Calculated properties

## splitting of chemisorbed CH3CHCH2 into adsorbed CH3CHCH and a hydrogen adatom on Al-terminated Ni2Al3(10-11)
rev-vdW-DF2 results
C-H distance in the transition state (breaking bond): 1.83 Å
magnitude of the transition state's imaginary frequency (rigid slab): 735 cm-1
net Bader charge on the adsorbate in the transition state: -1.53 e
zero-point correction to the forward barrier: -0.18 eV

## bare Si0.5Ge0.5(100), with buckled dimers (p(2×2)), F atom (bonded to C; one of 6 alike) of intact adsorbed hexafluorobutadiene, coverage 0.82 per nm²
HSE06 ΔSCF on r2SCAN+rVV10 geometries results
remark: not checked against measurements; one random arrangement of the alloy
core-level F 1s binding-energy shift (relative to F bonded to C in gaseous C4F6, a mean over 6 such atoms): -3.23 eV

## beta-Si3N4 (P63/m), O on N's site next to interstitial H, on the N site with 3 Si neighbours at a mean 1.74 Å, net spin 0 μB at charge -2 and 1 μB at charge -3, in a metastable form at charge -2
DD-r2SCAN results
remark: it has rearranged away from the named sites; one charge is never the lowest (negative U); the pair isn't bound at some charges; such barriers missed their lab check, and real ones can be far lower
classical capture barrier from the configuration-coordinate curves (electron capture at charge -2): 0.06 eV
Marcus capture barrier (electron capture at charge -2): 0.05 eV

## adsorbed Re cluster of size n = 4 on Ti(0001), unreacted with the surface
r2SCAN+rVV10 results
remark: this method missed its lab check; the slab's magnetism may be an artefact
energy of the heaped or upright form less the flat-lying form: 2.10 eV